Calculated properties

## SrPb2MgCl8 (P2/m)
DFT-HSE06 results
calculated band-gap energy: 4.64 eV

## magnesium indium telluride (No. 82)
r2SCAN+rVV10 results
valence-band separation Ev1 − Ev2: 0.00 eV

## ScZrAu2Zn2 intermetallic (No. 164)
DFT-r2SCAN results
elastic stiffness C11: 228 GPa
elastic stiffness C12: 92.7 GPa
elastic stiffness C13: 80.5 GPa
elastic stiffness C33: 116 GPa
elastic stiffness C44: 24.6 GPa
elastic stiffness C14: 1.7 GPa

## lanthanum hafnium nitride LaHfN2 (No. 166)
DFT-r2SCAN results
ρλ product along the least favorable axis: 17.7 ×10⁻¹⁶ Ω m²

## Y4BiTe3 (Cmmm)
r2SCAN+rVV10 results
N(EF): 0.52 per eV per atom

## Ba2RhZn3Sn4 intermetallic (No. 115)
DFT-r2SCAN results
λ_dip (reflectance): 720 nm
R_min at the reflectivity dip: 54 %

## Ti3Al5 (P4/mmm)
DFT-r2SCAN results
L* value: 78
a*: 0.00
b* value: 2
C* (CIELAB color): 2

## C8H8K2O8Zn (No. 15)
r2SCAN+rVV10 results
elastic stiffness C44: 2.0 GPa
elastic stiffness C55: 15.4 GPa
elastic stiffness C66: 7.4 GPa
elastic stiffness C15: -7.3 GPa
elastic stiffness C25: -7.8 GPa
elastic stiffness C35: 4.4 GPa